SrTaSb2 (R-3m) | mBEEF | density of states within about 0.2 eV of the Fermi level 0.645 states/eV per atom | mean Fermi velocity 3.539 10⁵ m/s